O* on a-SiO2, OH density 4.1 nm⁻², areal density of adsorbates: 0.69 nm⁻² / r2SCAN+rVV10 (remark: distant slab atoms move, so it may depend on the cell's size; one small patch, and a learned potential made the glass; the surface is metastable, as it has a lower form; a bond of the surface opens) / deformation energy of the surface: 3.34 eV / adsorbate-surface interaction energy relative to the deformed fragments: -5.19 eV / nonlocal vdW term of the adsorption energy: -0.08 eV / zero-point energy change upon adsorption (ΔZPE): 0.10 eV / highest harmonic vibrational frequency of the adsorbate: 992 1/cm
NH3 + Si(OH)2(SiH3)2 reaction yielding Si(OH)2(NH2)(SiH3) + SiH4 in water, pure water as a continuum only, non-dissociated solutes at 1 mol/L / PBE0-D3(BJ)/SMD//B3LYP-D4 (remark: checked against only a few measurements) / change in Gibbs energy on reaction at 25 °C: -64.5 kJ/mol
a-InGaZnO4 (cooling rate 3 K/ps), Ga atom (neighbours O at 1.80, 1.81 and 1.86 Å; H at 1.67 Å; nearest metal Zn at 3.05 Å; 1.67 Å from the defect) at an O vacancy holding two H (charge +2; as one H on metal and a hydroxyl; the missing O was bonded to 2 In, 1 Ga and 1 Zn; nearest metals Ga at 1.9 Å, Zn at 2.1 Å, In at 2.3 Å, In at 2.5 Å and Zn at 3.3 Å) / r2SCAN ΔSCF (remark: not checked against measurements; a learned potential made the glass; without the cell's charged background, about 0.2 eV higher per unit of positive charge) / Ga 2p core-level shift (CLS) from the mean Ga binding energy in the pristine film: 0.45 eV
gas-phase reaction RhCp(CO)(PH3) → RhCp(PH3) + CO / a collision-limit estimate on ωB97M(2)//PBE0-D3(BJ) (remark: not checked against measurements; a species has a lower, rearranged form) / log10 of the upper limit to the high-pressure-limit rate constant (s⁻¹) at 200 °C: -9.5 / log10 of the upper limit to the high-pressure-limit rate constant (s⁻¹) at 300 °C: -4.6 / log10 of the upper limit to the high-pressure-limit rate constant (s⁻¹) at 400 °C: -1.2
monoclinic ZrO2 (P2_1/c), Sb substituting for Zr, [defect] = 1×10²⁰ cm⁻³, q = +1, ignoring scattering from mobile carriers / r2SCAN + T-matrix and Boltzmann transport (remark: this method missed its lab check on dopants that give free carriers; the defect's scattering is probably a little low; the host's anharmonic force constants fit less well than usual) / average rate of phonon scattering by defects at 1.5 THz from bond-stiffness changes alone: 11 ns⁻¹ / average rate of phonon scattering by defects at 2 THz from bond-stiffness changes alone: 70 ns⁻¹ / average rate of phonon scattering by defects at 3 THz from bond-stiffness changes alone: 58 ns⁻¹ / average rate of phonon scattering by defects at 4 THz from bond-stiffness changes alone: 52 ns⁻¹ / average rate of phonon scattering by defects at 6 THz from bond-stiffness changes alone: 65 ns⁻¹ / average rate of phonon scattering by defects at 8 THz from bond-stiffness changes alone: 85 ns⁻¹
rutile SnO2, Ti substituting for Sn, charge +1, spin 1/2, about C2v symmetry, nucleus: Sn with 6 O at 2.05 to 2.09 Å, 4.83 Å from the atom with the most spin, mean of 4 alike / r2SCAN on HSE06 geometries (remark: the isotropic part lacks core polarization) / isotropic ¹¹⁹Sn hyperfine coupling constant A_iso: 22.7 MHz / axial component b of the tin-119 hyperfine tensor (A∥ = A_iso + 2b): -0.43 MHz
wurtzite AlN with Sc on 4.17% of the cation sites, stress-free, one quasi-random Al46Sc2N48 cell, uniform polarization reversal through the layered hexagonal structure / HSE06 on r2SCAN+rVV10 geometries (remark: not checked against measurements) / transition-state energy for polarization switching, relative to the initial polar state: 202.4 meV per formula unit
gaseous BMe(OH), name: hydroxo(methyl)boron / CCSD(T)//ωB97X-D3(BJ) (remark: not checked against measurements) / vertical ionisation energy (VIE): 7.70 eV / adiabatic IP: 6.22 eV / EA_adiab: 0.24 eV / anion VDE: 0.46 eV
Si, Ru at an interstitial site, charge 0, spin 1, about Td symmetry, nucleus: Si with 4 Si at 2.35 to 2.36 Å, 4.52 Å from the atom with the most spin, mean of 12 alike / PBEsol on HSE06 geometries / net unpaired spin inside the atomic Voronoi polyhedron: 0.016 electrons
hydroxyl-covered (-111) face of monoclinic-phase HfO2 with 2.3 singly coordinated and 2.3 bridging OH species per nm², reaction O-H* + MoO2Cl2 → O-MoO2Cl* + HCl, at a gas pressure of 10 Pa, in a 1.31 nm² simulation cell / transition-state theory on ωB97M-V//r2SCAN+rVV10 (remark: r2SCAN+rVV10 missed its lab check on sticking probabilities; a lower path may exist; with estimated vibrations) / common logarithm of the net per-site reaction rate in s⁻¹ at 150 °C, competition from other reactions ignored: 4.2 / common logarithm of the net per-site reaction rate in s⁻¹ at 250 °C, competition from other reactions ignored: 4.2 / common logarithm of the net per-site reaction rate in s⁻¹ at 350 °C, competition from other reactions ignored: 4.2 / common logarithm of the net per-site reaction rate in s⁻¹ at 450 °C, competition from other reactions ignored: 4.1
pristine copper (111) substrate, Cl atom (bonded to 3 Cu of the surface) of reacted ZnCl2 (split into ClZn (on Cu) and Cl (on Cu)), adsorbed at an areal density of 1.14/nm² / RPBE ΔSCF on r2SCAN+rVV10 geometries (remark: its lab check passed, but had no case like this; other products may be lower) / Cl 2p3/2 core-level binding energy (CLBE, Fermi-level reference, aligned to one measured peak): 198.36 eV
reaction Mo(cyclo[C(CHCH3)CHCHCHCHCH])(PhEt)* → Mo(PhEt)* + cyclo[C(CHCH3)CHCHCHCHCH]* on Mo(110), PhEt: ethylbenzene / rev-vdW-DF2 (remark: this method missed its lab check; the barrier may be far too high, as the path may not begin at the reactant's lowest pose) / ETS − EIS, with the adsorbed reactant as initial state: 0.75 eV
normal Si-O bond near the amorphous SiO2/amorphous InGaZnO4 interface (model 2), 2.1 Å into the amorphous SiO2 from interface 1, total charge 0, reaction: Si-O + a free H atom → Si• + H-O / DFT-HSE06 (remark: one path at one site in one model; an end point may not be fully relaxed; the path dips below its start; not checked against measurements) / energy of the initial state relative to the neutral site alone and a free H atom: 0.13 eV
amorphous In-Zn-O with In:Zn = 1:1, In atom (neighbours O at 2.09, 2.14, 2.14, 2.18, 2.34 and 2.48 Å; nearest metal Zn at 2.98 Å), non-defective cell, melt-quench realization 2 / DFT-r2SCAN (remark: not checked against measurements; a learned potential made the glass) / initial-state indium 1s core-electron binding energy minus its mean value in the film without defects: -0.25 eV
sinoite (Si2N2O), O on the N site, charge 0, spin 1/2, about C1 symmetry, nucleus: N with 3 Si at 1.71 to 1.75 Å, 1.75 Å from the atom with the most spin, mean of 2 alike / r2SCAN on HSE06 geometries (remark: this charge is never the stable one) / quadrupolar coupling constant CQ for nitrogen-14: -2.06 MHz / net unpaired spin inside the atomic Voronoi polyhedron: 0.060 electrons
the reaction Ru(PhEt)(chd)* → Ru(chd)* + PhEt* on Ru(0001) precovered with 1.3 PhEt per nm², 1.59 nm² cell, PhEt: ethylbenzene, chd: 1,3-cyclohexadiene / r2SCAN+rVV10//rev-vdW-DF2 (remark: the same calculation in rev-vdW-DF2 missed its lab check on clean surfaces' barriers; any barrier to entering the layer is left out; the saddle is mainly another motion than the bond's breaking) / apparent activation barrier, referenced to the gas-phase reactant: -0.45 eV